Simulation summary

Task: estimate the optB86b-vdW result for Y6Ag3AuIn2 (space group #107) (remark: doubtful: it includes the strain energy of another functional's geometry).
Answer: formation energy -0.5 eV/atom

Q: What does DFT-HSE06 give for Ag2ZnPbS4 (space group #82)?
A: The formation energy is -0.3 eV/atom.

Task: estimate the DFT-PBEsol result for TlIn3H4S4 (space group #1) (remark: doubtful: it includes the strain energy of another functional's geometry).
Answer: formation energy -0.3 eV/atom

Q: What does SOGGA give for InAl3N2As2 (space group #8) (remark: doubtful: it includes the strain energy of another functional's geometry)?
A: The formation energy is -0.4 eV/atom.